Pt2S2SeTe [Cm, monoclinic], Pt-site Bi (BiPt) (next to 1 S, 2 Se and 3 Te), 1/12 substitution by optB88-vdW => density of states within about 0.4 eV of the Fermi level 0.231 states/eV per atom
Ti6NbBi [Amm2, orthorhombic], neutral vacancy on the Ti sublattice (VTi) (site 3 of 4), supercell size: 32 atoms by r2SCAN (remark: doubtful: the result may have an error that comes from the set-up or the analysis) => mean outward shift of the defect site's first shell of neighbours -0.062 Å
monoclinic gadolinium sesquioxide, Gd-site Lu (LuGd) (site 1 of 3), 1/12 substitution by r2SCAN => net spin moment of the cell 77 μB, largest spin moment on one atom 6.754 μB
Ni3Au4 [I4/mmm], neutral Ni vacancy (13-fold site), 35-atom cell by PBEsol => density of states within about 0.4 eV of the Fermi level 1.179 states/eV per atom, spin polarisation near the Fermi level -27.08 %, net spin moment of the cell 4.475 μB, largest spin moment on one atom 0.556 μB
Tl5F3Br2 [C2/m, monoclinic] by r2SCAN => electron effective mass 0.51 m_e
Ag2HgGeSe4 [I-42m, tetragonal], (1 0 0) facet, 8.8 Å thin film by SevenNet-0 (machine-learned potential) => surface energy 0.28 J/m2
WC-type HfS [P-6m2] by LDA => density of states within about 0.2 eV of the Fermi level 0.073 states/eV per atom
Nb4O5 [P42/nmc, tetragonal], Nb-site Cu (CuNb), 1/16 substitution by HSE03 => density of states within about 0.4 eV of the Fermi level 0.214 states/eV per atom
BaOsTeO6 [P312], neutral Ba interstitial, 27-atom cell by r2SCAN (remark: doubtful: differences from other cells or methods may come from unequal k-meshes, smearings or other settings) => calculated widest gap near the Fermi level 0.406 eV, calculated gap between filled and empty levels 0.000 eV
CuSO4 [P21/m] by r2SCAN+D4 (remark: not the ground state) => largest spin moment on one atom 0.671 μB [experiment: CuSO4 (Pnma): ordered moment 0.83 μB (for Cu, 4.2 K)]
RbSb2 [C2/m] by PBEsol => shortest distance between two atoms 2.835 Å
Ir2RhGa4 [I4/mmm, tetragonal], neutral Ga on the Rh site (GaRh), 28 atoms per supercell, pure elements as reference by MACE-MPA-0 (machine-learned potential) => formation energy 2.41 eV
YCuSi [P4/nmm, tetragonal], Si-site In (InSi), 1/8 substitution by HSE06 => density of states within about 0.4 eV of the Fermi level 0.272 states/eV per atom
Heusler HfCu2Al [Fm-3m], Ag substituting for Cu, 1 in 16 by AM05 => density of states within about 0.4 eV of the Fermi level 0.302 states/eV per atom
Ni2CuAl4 [R-3m], (11-20) surface, 8.1 Å film by rMS-RPBEl => work function 4.50 eV
Mg2Ir5ZnB2 [P4/mbm, tetragonal], neutral Ir on the Zn site (IrZn), supercell size: 40 atoms by PBEsol => density of states within about 0.4 eV of the Fermi level 0.421 states/eV per atom